r²SCAN+rVV10 predicts that La-doped wurtzite GaN with La on 41.7% of cation sites (cell and ions relaxed to zero stress, one Ga28La20N48 SQS cell, single ferroelectric domain) (remark: this method missed its lab check) has a d33,f of a substrate-clamped film along the c axis of 7.02 pm/V.
r²SCAN-D4//PBE0-D3(BJ) gives the gas-phase reaction Ta(NtBu)(NEt2)3 + NH3 → Ta(NtBu)(NH2)(NEt2)2 + HNEt2 (remark: not checked against measurements) a ΔH_298K for the reaction of 3.4 kJ mol⁻¹.
r²SCAN+rVV10 predicts that the reaction MoCl5 → MoCl4* + Cl* at a full inhibitor layer of aniline (bound by aniline → C6H6N* + ½ H2; 2.0 per nm²) on bare tungsten(110) (simulation cell cross-section 1.48 nm²) (remark: not checked against measurements; an unconfirmed saddle; other bonds change too) has a ΔETS (vs. separated reactants) of -4.89 eV and a ΔE‡ shift of the TS level by the inhibitor (inhibited − uninhibited, best site on each) of 1.87 eV.
r2SCAN predicts that an In atom (neighbours O at 2.11, 2.14, 2.15 and 2.30 Å; nearest metal Ga at 2.97 Å; 1.7 Å from the defect) with the most spin in its sphere at an O vacancy (charge +1; the missing O was bonded to 2 In and 1 Ga; nearest metals In at 1.7 Å, In at 2.1 Å, Ga at 2.1 Å, Ga at 3.2 Å and Zn at 3.4 Å) in amorphous In-Ga-Zn oxide (In:Ga:Zn = 2:1:2) (remark: not checked against measurements; a learned potential made the glass; it may ionize in a larger cell; this method's Ga and In couplings were 30 to 70% too small in two measured radicals; the isotropic part lacks core polarization; this form is never the stable one in HSE06) has an isotropic hyperfine constant A_iso of ¹¹⁵In of 2494 MHz, a smallest-magnitude principal value of the ¹¹⁵In hyperfine tensor of 2427 MHz, a principal ¹¹⁵In hyperfine coupling constant of intermediate magnitude of 2434 MHz and a principal ¹¹⁵In hyperfine coupling constant of greatest magnitude of 2622 MHz.
a collision-limit estimate on ωB97M(2)//PBE0-D3(BJ) predicts that the gas-phase reaction WCl5(NMe2) → WCl5 + NMe2 (remark: not checked against measurements; spin-orbit coupling is treated only roughly) has an upper-limit estimate of log10(k∞ / s⁻¹) at T = 200 °C of -5.2, an upper-limit estimate of log10(k∞ / s⁻¹) at T = 300 °C of -1.0 and an upper-limit estimate of log10(k∞ / s⁻¹) at T = 400 °C of 2.0.
RPBE ΔSCF on r²SCAN+rVV10 geometries gives a C atom (in C4H9S; bonded to 2 H and 2 C; one of 2 alike) of reacted BuSH (split into C4H9S (on Rh) and H (on Rh)) on clean (111) surface of rhodium (adsorbate coverage of 1.01 per nm²) (remark: not checked against measurements; other products may be lower) a core-level C 1s binding-energy shift (relative to C bonded to 2 H and 2 C in gaseous BuSH, 1.52 and 1.53 Å from its heavy neighbours, after adding the adsorbate-free surface's work function) of -1.26 eV.
LDA gives ZnO (wurtzite), Li content 4.17% and B content 4.17% of cation sites (no applied stress, one SQS realization with cell contents Zn44Li2B2O48) (remark: not checked against measurements) a static dielectric tensor component ε11 = ε22 at constant strain (3 ∥ c) of 9.44 and a c-axis static dielectric constant, strain-clamped of 9.98.
HSE06 predicts that an O vacancy near where SiO2 meets the (11-20) face of 4H-SiC (site in the amorphous SiO2 film, 4.9 Å off interface 1, CN = 2 (Si)) (remark: one site in one model; a metastable level; this method missed its lab check; includes rebonding) has a total mass-weighted displacement, +1/0 of 14.0 amu^½ Å.